{"formula": "rutile SnO₂", "sg": "P4₂/mnm", "case": "Ta-Zn pair (TaSn–ZnSn), charge +1, spin 1, about C1 symmetry, nucleus: Ta with 6 O at 1.86 to 2.09 Å, part of the defect, 4.9 Å from the atom with the most spin", "xc": "DD-PBE0 on HSE06 geometries", "remark": "transition-metal guests' couplings missed their lab check; the PAW potential made test molecules' isotropic parts too large; the isotropic part lacks core polarization", "isotropic hyperfine interaction parameter for tantalum-181 [MHz]": -0.21}